DFT results

formula, case, theory, center-to-ligand Cr-O separation [Å], center-to-ligand Cr-N separation [Å], N–Cr–N angle [degrees], θ_N-Cr-O [degrees], O–Cr–O angle [degrees]
gaseous CrO2(NMe2)2⁺, "doublet, cation of: bis(dimethylamido)dioxochromium", ωB97X-D3(BJ), 1.546, 1.872, 103, 109, 118